Simulation summary

PET-OMAD-S (machine-learned potential) predicts that wurtzite InN (+0.75% [11-20]/[0001] shear strain) has an E_strained − E_unstrained of 0.123 meV/atom and a τ_shear of 0.332 GPa.
PET-OMAD-S (machine-learned potential) gives ScYSi2O7 (C2) (biaxial ε_∥ = +0.5%, (001) plane) an E_strained − E_unstrained of 0.368 meV/atom and an average in-plane stress (σ_xx + σ_yy)/2 (tensile > 0) of 0.985 GPa.
rigid-ion Morse (force field) gives AlScO3 (R3c) (biaxial ε_∥ = +0.8%, (0001) plane) an E_strained − E_unstrained of 1.897 meV/atom and an average in-plane stress (σ_xx + σ_yy)/2 (tensile > 0) of 3.760 GPa.
GFN1-xTB (tight binding) gives GeSi11 (Cm) (biaxial ε_∥ = -1.6%, (001) plane) an E_strained − E_unstrained of 5.230 meV/atom and an average in-plane stress (σ_xx + σ_yy)/2 (tensile > 0) of -2.423 GPa.
PET-MAD-S 1.6 (machine-learned potential) predicts that Ti4CN (I-4m2) (-1% uniaxial strain along [100]) has an E_strained − E_unstrained of 1.467 meV/atom and an axial stress under uniaxial loading (tensile positive) of -3.527 GPa.
LDA gives 1T-HfSe2 (+1.5% biaxial (0001) strain at constant perpendicular cell length) an E_strained − E_unstrained of 5.011 meV/atom and an average in-plane stress (σ_xx + σ_yy)/2 (tensile > 0) of 2.226 GPa.
SevenNet-l3i5 (machine-learned potential) gives a sheet of SnSe (+3% biaxial strain in its plane) an E_strained − E_unstrained of 8.728 meV/atom and an avg. in-plane σ_2D (tension > 0) of 0.920 N/m.
bond-order (force field) gives ordered CdSe0.5Te0.5 (R3m) (biaxial ε_∥ = -1.2%, (0001) plane) an E_strained − E_unstrained of 1.694 meV/atom and an average in-plane stress (σ_xx + σ_yy)/2 (tensile > 0) of -0.833 GPa.
rigid-ion Morse (force field) gives Zr2GeSiO8 (I-4) (biaxial ε_∥ = -1%, (001) plane) an E_strained − E_unstrained of 4.010 meV/atom and an average in-plane stress (σ_xx + σ_yy)/2 (tensile > 0) of -6.371 GPa.
PBE+D3(BJ) gives MoSSe (P3m1) (+0.5% biaxial strain in the (0001) plane) an E_strained − E_unstrained of 0.605 meV/atom and an average in-plane stress (σ_xx + σ_yy)/2 (tensile > 0) of 1.233 GPa.
PET-OMat-S (machine-learned potential) predicts that ordered W0.5Mo0.5Co3 (P-6m2) (+3.6% [1-100]/[0001] shear strain) has an E_strained − E_unstrained of 5.416 meV/atom and a τ_shear of 4.217 GPa.
PBEsol gives ordered Mg0.5Zn0.5Se (P4/mmm) (+4.5% [110]/[001] shear strain) an E_strained − E_unstrained of 4.996 meV/atom and a τ_shear of 1.791 GPa.
PBE+D3(BJ) gives Mo2WTaSe8 (Cm) (+2.25% uniaxial strain parallel to [010]) an E_strained − E_unstrained of 5.018 meV/atom and an axial stress under uniaxial loading (tensile positive) of 3.524 GPa.
PBEsol predicts that Ti4CaSrBa2O12 (I4/mmm) (biaxial ε_∥ = -2%, (110) plane) has an E_strained − E_unstrained of 12.17 meV/atom and an average in-plane stress (σ_xx + σ_yy)/2 (tensile > 0) of -8.054 GPa.
EAM (force field) gives Cu2AgCo (Pmm2) (-1.6% uniaxial strain parallel to [001]) an E_strained − E_unstrained of 0.819 meV/atom and an axial stress under uniaxial loading (tensile positive) of -1.233 GPa.
PET-OMat-S (machine-learned potential) gives ordered Ge0.5Si0.5O2 (Cmmm) (+2% uniaxial strain parallel to [010]) an E_strained − E_unstrained of 4.387 meV/atom and an axial stress under uniaxial loading (tensile positive) of 7.724 GPa.